Calculated properties

When Cd$_{2}$HgSeTe$_{2}$ (P3m1) is calculated with PBEsol, the second-order elastic constant C$_{44}$ is 12.01 GPa, the polycrystalline Poisson's ratio ν (Hill average) is 0.358, the polycrystalline longitudinal sound velocity is 3.093 km/s, the v$_{t}$ (polycrystal) is 1.453 km/s and the Debye temperature (elastic) is 152.9 K.

When Hf$_{2}$AlC MAX phase (P6$_{3}$/mmc) is calculated with PET-OMat-S (machine-learned potential), the second-order elastic constant C$_{44}$ is 94.99 GPa, the polycrystalline Poisson's ratio ν (Hill average) is 0.212, the polycrystalline longitudinal sound velocity is 5.227 km/s, the v$_{t}$ (polycrystal) is 3.159 km/s and the Debye temperature (elastic) is 406.5 K.